Calculated properties

DFT-r2SCAN run on BaSnS2 (space group P21/c), +2% uniaxial strain along [010] finished: mean electron effective mass = 0.58 electron masses
DFT-PBEsol run on Pb3LaTa3O12 (space group R3m), +2% uniaxial strain along [0001] (remark: doubtful) finished: mean electron effective mass = 0.79 electron masses